{"formula": "FeCu3", "sg": "I4/mmm", "xc": "PBEsol+DMFT", "largest lasting moment of a d shell in the paramagnet [μB]": 2.443, "largest instantaneous moment of a d shell [μB]": 2.635}
{"formula": "CdFe2Mn", "sg": "No. 123", "xc": "PBEsol+DMFT", "largest lasting moment of a d shell in the paramagnet [μB]": 3.303, "largest instantaneous moment of a d shell [μB]": 3.499}
{"formula": "AgRu8", "sg": "No. 139", "xc": "PBEsol+DMFT", "largest lasting moment of a d shell in the paramagnet [μB]": 0.457, "largest instantaneous moment of a d shell [μB]": 1.649, "mass enhancement of the quasiparticles": 1.607}
{"formula": "Ba2O5Pd3", "sg": "No. 65", "case": "at 15 GPa", "xc": "PBEsol+DMFT", "largest lasting moment of a d shell in the paramagnet [μB]": 0.024, "largest instantaneous moment of a d shell [μB]": 0.800}
{"formula": "AsC2Mn4Si", "sg": "No. 187", "xc": "PBEsol+DMFT", "remark": "not the ground state", "largest lasting moment of a d shell in the paramagnet [μB]": 1.212, "largest instantaneous moment of a d shell [μB]": 2.198, "mass enhancement of the quasiparticles": 2.814}
{"formula": "Fe4Ni2InGa", "sg": "P-4m2", "xc": "PBEsol+DMFT", "largest lasting moment of a d shell in the paramagnet [μB]": 2.465, "largest instantaneous moment of a d shell [μB]": 2.697}
{"formula": "Ni2TeSe3", "sg": "C2/m", "xc": "PBEsol+DMFT", "largest lasting moment of a d shell in the paramagnet [μB]": 0.096, "largest instantaneous moment of a d shell [μB]": 1.066, "mass enhancement of the quasiparticles": 1.164}
{"formula": "O2V", "sg": "No. 205", "case": "on the lattice of SnO2", "xc": "PBEsol+DMFT", "largest lasting moment of a d shell in the paramagnet [μB]": 1.042, "largest instantaneous moment of a d shell [μB]": 1.566, "mass enhancement of the quasiparticles": 5.595}